{"formula": "RbPt2Se3", "sg": "R-3m", "xc": "HSE06", "volume [Å³ per atom]": 28}
{"formula": "orthorhombic TiMo₆", "sg": "Fmmm", "xc": "PBEsol", "volume [Å³ per atom]": 15}
{"formula": "tetragonal MgAuCu₂", "sg": "I4/mmm", "xc": "r2SCAN", "volume [Å³ per atom]": 14}
{"formula": "tetragonal CaLaCo₄P₄", "sg": "P4/mmm", "xc": "r2SCAN", "volume [Å³ per atom]": 15}
{"formula": "orthorhombic Cs₂Mg₂Zn₆As₅P", "sg": "Fmm2", "xc": "SevenNet-l3i5 (machine-learned potential)", "volume [Å³ per atom]": 25}
{"formula": "Co7IrGe8", "sg": "R3", "xc": "r2SCAN", "volume [Å³ per atom]": 12}
{"formula": "tetragonal Ti₃CuZn₂", "sg": "P4/mmm", "xc": "PBEsol", "volume [Å³ per atom]": 14}
{"formula": "Ba9In4", "sg": "I4/m", "xc": "PET-OMAD-S (machine-learned potential)", "volume [Å³ per atom]": 43}
{"formula": "orthorhombic InAsS₃", "sg": "Immm", "xc": "r2SCAN", "volume [Å³ per atom]": 26}
{"formula": "tetragonal Pd₅PbSb", "sg": "P4/mmm", "xc": "r2SCAN", "volume [Å³ per atom]": 18}
{"formula": "monoclinic PbHf₂ZrO₇", "sg": "P2₁/m", "xc": "PBEsol", "volume [Å³ per atom]": 14}
{"formula": "tetragonal Pt₅Ni₄Cu", "sg": "P4/mmm", "xc": "PBEsol", "volume [Å³ per atom]": 13}